Computed values

With PBEsol, we obtain for a (100)-oriented surface of PuPt$_{2}$Si$_{2}$ (P4/nmm) (8.4 Å thick) (remark: not the ground state) a calculated band gap of 0.00 eV.

With PBEsol, we obtain for a nanosheet of simple hexagonal graphite (carbon) (4-layer slab) a calculated band gap of 0.00 eV. When C (graphene, P6/mmm) is measured, the band gap is 0.26 eV (film, epitaxial monolayer on SiC, substrate-induced gap).

Calculations on a (11$\bar{2}$0)-oriented surface of Cs$_{2}$NaFeH$_{6}$ (P$\bar{3}$m1) (9.2 Å thick) with HSE06 yield a calculated band gap of 2.05 eV.

With HSE06, we obtain for the (010) surface of Zn2SiF8 (C2/m) (9.7 Å film) a calculated band gap of 6.02 eV.